Computed values

1. SiAs4Te7 (P-3m1, no. 164): r2SCAN+rVV10 net spin moment 0.0 μ_B/atom
2. LiY9C6 (P-31m, no. 162): r2SCAN net spin moment 0.0 μ_B/atom
3. barium pentatitanate (P2_1/c, no. 14): r2SCAN net spin moment 0.0 μ_B/atom
4. Ta3SiC (Cmcm): r2SCAN net spin moment 0.0 μ_B/atom
5. TlHo2(AsO4)3 (Fddd, no. 70): r2SCAN+rVV10 (remark: 4f moments left out) net spin moment 0.0 μ_B/atom
6. SrZnO2 (Pnma): r2SCAN net spin moment 0.0 μ_B/atom
7. CsRbSn2P2 (Pmc2_1, no. 26): r2SCAN net spin moment 0.0 μ_B/atom
8. Mn4NiSb4 (I4/m): r2SCAN net spin moment 0.0 μ_B/atom
9. PbSn9O20 (P2/m): r2SCAN+rVV10 net spin moment 0.0 μ_B/atom
10. PdPt3Pb4 (P6_3/mmc, no. 194): r2SCAN net spin moment 0.0 μ_B/atom
11. Re2OsGeAs6 (I4/mmm, no. 139): r2SCAN+rVV10 net spin moment 0.0 μ_B/atom
12. La3ScZrN5 (P2/m, no. 10): r2SCAN net spin moment 0.0 μ_B/atom
13. Ta2ZnC (P-3m1): PBEsol net spin moment 0.0 μ_B/atom
14. Sr7Ru2O12 (Pbam): r2SCAN net spin moment 0.0 μ_B/atom
15. La24AcAs23 (I4/mmm, no. 139): r2SCAN+rVV10 (remark: the magnetic order is undecided) net spin moment 0.1 μ_B/atom
16. HgCdTeSe (I2_12_12_1, no. 24): r2SCAN+rVV10 net spin moment 0.0 μ_B/atom
17. CsBa3La4Au12Zn4 (P6/mmm, no. 191): r2SCAN net spin moment 0.0 μ_B/atom
18. Y2Si3 (Immm, no. 71): r2SCAN+rVV10 net spin moment 0.0 μ_B/atom
19. LiSr3GaAs2S2 (P2/m): r2SCAN net spin moment 0.0 μ_B/atom
20. CsHf8GaSi5Te2 (Amm2): r2SCAN+rVV10 net spin moment 0.0 μ_B/atom
21. YIrWO6 (Pna21): r2SCAN net spin moment 0.0 μ_B/atom
22. Ga2Al8As5P5 (C2, no. 5): HSE06 net spin moment 0.0 μ_B/atom
23. NiAl3Si2O10 (Pca2_1, no. 29): r2SCAN (remark: the magnetic order is undecided) net spin moment 0.1 μ_B/atom
24. SrGa12O19 (P63/mmc): HSE06 net spin moment 0.0 μ_B/atom
25. Zn2ScTe4 (C2/m, no. 12): r2SCAN+rVV10 net spin moment 0.0 μ_B/atom
26. Cu2Al3 (P-3m1, no. 164): r2SCAN net spin moment 0.0 μ_B/atom
27. La17PaZn18Si18 (P-62m): r2SCAN net spin moment 0.0 μ_B/atom
28. Cd16Ge16N31H (P1, no. 1): r2SCANh net spin moment 0.0 μ_B/atom
29. Sn5Ta4O15 (P-3m1, no. 164): r2SCAN net spin moment 0.0 μ_B/atom
30. Ba4TcO6 (R-3c, no. 167): r2SCAN net spin moment 0.0 μ_B/atom
31. Zr3Ir4 (R-3, no. 148): r2SCAN net spin moment 0.0 μ_B/atom
32. Pb16HgZr15O48 (P1, no. 1): HSE06 net spin moment 0.0 μ_B/atom